Computed values

Na2HgIn in F-43m; r²SCAN+rVV10; density: 6.47 g/cm³; energy above competing phases: 15 meV/atom; cohesive energy: 1.65 eV/atom; states at Fermi level: 0.32 per eV per atom
Tl4SiCS6 in No. 2; r²SCAN+rVV10; density: 5.81 g/cm³; energy above competing phases: 71 meV/atom; cohesive energy: 3.76 eV/atom
GeSb2Te5 in No. 12; r²SCAN+rVV10; density: 5.34 g/cm³; energy above competing phases: 111 meV/atom; cohesive energy: 2.77 eV/atom; states at Fermi level: 0.50 per eV per atom
Mg6Rh in Cmcm; r2SCAN; density: 2.92 g/cm³; energy above competing phases: 39 meV/atom; cohesive energy: 2.44 eV/atom; states at Fermi level: 0.43 per eV per atom
AuRbSe3 in No. 15; r²SCAN+rVV10; density: 5.83 g/cm³; energy above competing phases: 33 meV/atom; cohesive energy: 3.07 eV/atom
SnCdAg2Se2S2 in No. 5; r²SCAN+rVV10; density: 5.39 g/cm³; energy above competing phases: 20 meV/atom; cohesive energy: 3.23 eV/atom
SnZn35Te36 in No. 156; r²SCAN+rVV10; density: 5.67 g/cm³; energy above competing phases: 26 meV/atom; cohesive energy: 2.60 eV/atom
CsCl-type FeSi; PBEsol; density: 6.84 g/cm³; energy above competing phases: 8 meV/atom; states at Fermi level: 0.23 per eV per atom; vs lab value: FeSi (P213): density 6.1 g/cm³ (300 K)